DFT results

r2SCAN+rVV10 with HSE06 band edges predicts that a Zr-for-La substitution in LaSbS2Br2 [No. 14] (Wyckoff position 4e (0.38, 0.62, 0.26), at the chemical potential limit most favorable to the defect) has a formation energy with Fermi level in mid gap of 1.50 eV.
r2SCAN+rVV10 predicts that zirconium molybdate(001) [No. 12] (top layer O, then Mo) has a surface energy of 0.29 J/m².
HSE06 gives a Mg-for-B substitution paired with a Mg-for-B substitution in hexagonal boron nitride (remark: Mg_B–Mg_B(+2) can rearrange into a lower defect; the host may rearrange around Mg_B–Mg_B(+2); Mg_B–Mg_B can rearrange into a lower defect) a net spin moment (charge +2) of 2 μB.
r2SCAN+U gives a random solid solution of YCr0.75P0.25O4 [No. 98] a mean nearest neighbour distances (Cr–O) of 1.69 Å and a mean nearest neighbour distances (P–O) of 1.55 Å.
r2SCAN+rVV10 with HSE06 band edges gives a Cd vacancy defect in ordered Cd0.5Zn0.5Te [No. 8] (on the 2a site, fractional coordinates 0.24, 0, 0.74) a unpaired electrons (charge +2) of 0.00, a unpaired electrons (charge 0) of 0.00, a unpaired electrons (charge -1) of 1 and a unpaired electrons (charge -2) of 0.00.
r2SCAN+rVV10 with HSE06 band edges predicts that a F-for-O substitution in K5AgO2S [No. 123] has a unpaired electrons (charge +1) of 0.00, a unpaired electrons (charge 0) of 1 and a unpaired electrons (charge -1) of 0.00.
r2SCAN predicts that a random solid solution of Lu0.2Bi1.8Sn2O7 [No. 227] (remark: The cell didn't keep the structure that is given, since the atoms of one kind of site moved 0.35 Å together, so its values are those of a distorted form) has a volume of 13.9 Å³ per atom.
r2SCAN with HSE06 band edges predicts that an Au vacancy defect in AuGeAs [No. 5] has a transition level above valence band (0/-1) of 0.00 eV and a transition level below conduction band (0/-1) of 0.45 eV.
HSE06 predicts that NaCrSi2O6 pyroxene(110) (top layer O, then CrO, from the bulk band edges) has an electron affinity of 2.74 eV.
r2SCAN predicts that Na3MgHP2O8(101) [No. 2] (top layer half a layer of NaH, then NaO) has a filled surface states above valence top of 0.16 eV and a tensile surface stress averaged over directions of 0.7 N/m.
r2SCAN+rVV10 predicts that Ba4TeSe2S(013) [No. 74] (top layer half a layer of Ba, then Se3S and, on the other side, top layer half a layer of Ba, then Te2SeS) has a mean surface energy of 0.69 J/m², a filled surface states above valence top of 0.36 eV and a mean tensile surface stress averaged over directions of 0.0 N/m.
HSE06 predicts that thallous carbonate(100) [No. 12] (top layer Tl, then Tl and CO3, from the bulk band edges) has an ionization potential of 5.67 eV.
r2SCAN with HSE06 band edges gives a P-for-Si substitution in Zn2GeSiN4 [No. 4] (at the chemical potentials of the host's decomposition phases) a formation energy with Fermi level in mid gap of -0.09 eV.
r2SCAN predicts that the (101) surface of Na2PdCl4 [P4/ncc] (ending in Cl over Cl, from the bulk band edges) has an ionization potential of 6.34 eV.
r2SCAN with HSE06 band edges gives a K-for-Ba substitution in barium calcium tungstate [No. 87] (at the chemical potential limit most favorable to the defect) a formation energy with Fermi level at valence band top (charge +1) of 0.69 eV, a formation energy with Fermi level at valence band top (charge 0) of 1.13 eV and a formation energy with Fermi level at valence band top (charge -1) of 2.09 eV.
r2SCAN predicts that a random solid solution of V0.5Sc0.5B2 [No. 191] has a mean nearest neighbour distances (V–B) of 2.38 Å and a mean nearest neighbour distances (Sc–B) of 2.43 Å.